DFT results

GaAlO3 (Pm-3m, cubic) was studied in MACE-MPA-0 (machine-learned potential), where its longitudinal speed of sound in a polycrystal equals 7.257 km/s, its transverse speed of sound in a polycrystal equals 3.921 km/s and its elastic Debye temperature equals 600.3 K.
Within GFN1-xTB (tight binding), AlB3N2P2 (Cm, monoclinic) is found to have a longitudinal speed of sound in a polycrystal of 9.884 km/s, a transverse speed of sound in a polycrystal of 5.645 km/s and an elastic Debye temperature of 853.2 K.
CaGa2 (Fd-3m, cubic) was studied in PET-OMat-S (machine-learned potential), where its longitudinal speed of sound in a polycrystal equals 4.414 km/s, its transverse speed of sound in a polycrystal equals 2.809 km/s and its elastic Debye temperature equals 331.9 K.
half-Heusler HfNiSi was studied in MACE-MPA-0 (machine-learned potential), where its longitudinal speed of sound in a polycrystal equals 5.364 km/s, its transverse speed of sound in a polycrystal equals 2.883 km/s and its elastic Debye temperature equals 380.4 K.